DFT results

| Crystal | System | Functional | Remark | Result |
|---|---|---|---|---|
| Ag at the coincidence interface of Ru(0001) with β-Si3N4(0001) | substituting on the most open Ru site, one solute atom per 1.58 nm², matched at 25:3 surface cells, rotated by 30°, Si3N4 strained by 2.6% and 2.6% | r2SCAN meta-GGA | not checked against measurements; an idealized interface, with no sites tried inside the Si3N4 | energy change on moving the solute from a substitutional site in bulk Ru to the segregation site -1.54 eV |
| Al adatom defect in free-standing monolayer h-BN | - | HSE06 hybrid DFT | not checked against measurements | binding energy of the free neutral atom to the sheet (positive if bound) 0.10 eV |
| Si(100)-(2×1), with one H on each dimer atom | etch step F2(g) → F (on a further Si) + F (on the site's own Sn and its neighbour Si), with the surface's Sn-Si parted (the first reaction of F2 near the Sn-Si back bond of (*Si)2(*SiH)SnH; Sn in place of the reacting Si atom), 1.18 nm² cell | r²SCAN+rVV10 | its k-points omit Γ, so the gap may be too wide | pre-reaction highest occupied energy level of the slab with respect to vacuum -5.16 eV; lowest unoccupied level of the slab relative to the vacuum level before reaction -3.50 eV |
| low-density amorphous structure of InGaZnO4 at 4.75 grams per cubic centimetre | O atom (bonded to 3 In and 1 Zn at 1.94 to 2.28 Å), pristine structure from quench run 1 | HSE06 on r²SCAN geometries | such values missed their lab check; a learned potential made the glass | C_Q(¹⁷O) 3.38 MHz |
| gallium zinc oxide (amorphous, 1 Ga per 2 Zn) | Zn atom (bonded to 4 O at 1.89 to 2.09 Å), pristine structure from quench run 2 | HSE06 on r²SCAN geometries | such values missed their lab check; a learned potential made the glass | nuclear quadrupole coupling constant C_Q of ⁶⁷Zn -26.7 MHz |
| the gas-phase ion-pair formation e⁻ + GaHFCl → GaFCl⁺ + H⁻ + e⁻ | - | ωB97M-V//ωB97X-D3(BJ) | not checked against measurements | minimum energy thermochemically required for the reaction at 0 K 11.18 eV |
| Si3N4 on Si(001) | Si atom (bonded to 1 H at 1.50 Å and 3 Si at 2.36 to 2.40 Å; bonded to the added H; 2.4 Å into the Si from the interface) at a Si vacancy with added 2 H (charge +1; spin moment 1 μB; 3.8 Å into the Si from the interface) in a stack | r²SCAN ΔSCF on HSE06 geometries | atoms' shifts narrowly missed their lab check; one small model of the interface; the mean of any spin-split line; the frozen core made Si's shifts 12% too large in test molecules | Si 2p CLS vs. the same atom with the defect absent 0.41 eV |
| amorphous HfO2 with 6.7 OH per nm² | reaction O-[C3H9Si]* + Hf(NMe2)4 → O-Hf(NMe2)3* + [C3H9Si]NMe2 (Hf(NMe2)4 = tetrakis(dimethylamido)hafnium) at a full inhibitor layer of (diethylamino)trimethylsilane (bound by SiMe3(NEt2) + H* → SiC3H9* + C4H11N; 2.5 per nm²), 1.19 nm² cell | r²SCAN+rVV10 | an unconfirmed saddle; one patch of a glass that a learned potential made; other bonds change too | QTAIM charge of the reacting O atom at the transition state -1.54 e; QTAIM charge of the reacting Si atom at the transition state 2.95 e; QTAIM charge of the reacting Hf atom at the transition state 2.47 e; QTAIM charge of the reacting N atom at the transition state -1.28 e |
| an isolated pair of neutral F and Zr atoms | lowest electronic state found, the interaction energy over the bare nuclei's repulsion | scalar-relativistic r²SCAN | not checked against measurements; r2SCAN's free Zr atom has a configuration that isn't the lowest in CCSD(T) | screening function φ(0.8 Å) 0.0209; screening function φ(0.9 Å) 0.0136; screening function φ(1 Å) 0.00880; screening function φ(1.1 Å) 0.00553; screening function φ(1.2 Å) 0.00318; screening function φ(1.3 Å) 0.00142 |
| sinoite (Si2ON2) | Cu in an interstitial position | HSE06 hybrid DFT | a lower state may be missing; the carriers may be the host's own; less sure for a partly filled d or f shell; the host's gap may be too narrow; this method missed its lab check | (+1/-1) defect level above the top of the valence band 4.79 eV; (+1/-1) defect level below the bottom of the conduction band 1.81 eV |
| an intermediate of the gas-phase silylation Rh(C2H4)2(acac) + SiH4 → Rh(C2H4)2(SiH3) + Hacac | singlet, whose only reacting bonds are the old Rh-O and the new Rh-Si; Hacac: acetylacetone (enol), acac: acetylacetonate | r²SCAN-D4//ωB97X-D3(BJ) | not checked against measurements | enthalpy relative to the separated reactants at 298 K -8.0 kJ mol⁻¹ |
| AlCl* + H* → Al* + HCl* on the Cu(111) surface | - | harmonic transition-state theory on RPBE//rev-vdW-DF2 | only an estimate, as no saddle converged | 200 °C forward rate constant per site at unit coverages, log10(k/s⁻¹) -7.2; 300 °C forward rate constant per site at unit coverages, log10(k/s⁻¹) -3.3; 400 °C forward rate constant per site at unit coverages, log10(k/s⁻¹) -0.4 |
| t-phase ZrO2 (P42/nmc) with 6.25% Dy (cation-site basis) and 1.56% compensating O vacancies (O-site basis) | σ = 0, single SQS configuration, Zr30Dy2O63 | HSE06 hybrid DFT | not checked against measurements | shortest pseudocubic lattice parameter 5.093 Å; pseudocubic lattice parameter b_pc, with a_pc ≤ b_pc ≤ c_pc 5.100 Å; longest pseudocubic lattice parameter 5.184 Å |
| cubic Sc2O3 | pair made of a Sc vacancy defect and an O vacancy defect, minimum-energy configuration at every charge state | HSE06 hybrid DFT | not checked against measurements | formation energy change ΔE_form at the VBM for defect charge -1 and a -1.5% hydrostatic change in cell volume 88 meV; formation energy change ΔE_form at the VBM for defect charge -1 and a +1.5% hydrostatic change in cell volume -105 meV; formation energy relative to the unstrained crystal at -2% biaxial strain in the (001) plane, most stable orientation, defect charge -1, Fermi energy at the valence band edge -25 meV; formation energy relative to the unstrained crystal at +2% biaxial strain in the (001) plane, most stable orientation, defect charge -1, Fermi energy at the valence band edge -353 meV; strain-induced shift in formation energy for the lowest-energy defect orientation, uniaxial stress along [110], -1% strain, q = -1, E_F = E_VBM -48 meV; strain-induced shift in formation energy for the lowest-energy defect orientation, uniaxial stress along [110], +1% strain, q = -1, E_F = E_VBM -92 meV |
| In-Ga-Zn oxide (amorphous, 1:1:2 metal atomic ratio) | O atom (bonded to 2 Ga and 2 Zn; 3.64 Å from the defect) at an O vacancy holding one H (charge -1; as H on metal; the missing O was bonded to 1 In and 2 Zn; nearest metals Zn at 1.6 Å, Zn at 1.9 Å, In at 2.0 Å, Zn at 3.0 Å and Zn at 3.1 Å) | HSE06 on r²SCAN geometries | such values missed their lab check; a learned potential made the glass; it may ionize in a larger cell; metals trap two of the electrons, and in HSE06 such forms are almost never as stable as charge +1 | C_Q(¹⁷O) 5.15 MHz |
| 4H-SiC | pair made of a C vacancy defect and a Ga dopant on a Si site, hk configuration, Si(h) and C(k) sites, total magnetic moment 0 μ_B for q = +1 and 1 μ_B for q = 0 | DD-r²SCAN | such values missed their lab check | 0 K emission peak width (FWHM) for capture of a CBM electron by the +1 charge state 0.37 eV; photoluminescence linewidth at 0 K for recombination of a valence-band hole with the defect in charge state 0 0.40 eV |